Calculated properties

With r²SCAN, we obtain for LHO [P2<sub>1</sub>] a mean Bader charge (La) of 2.18 e, a mean Bader charge (Hf) of 2.67 e and a mean Bader charge (O) of -1.39 e.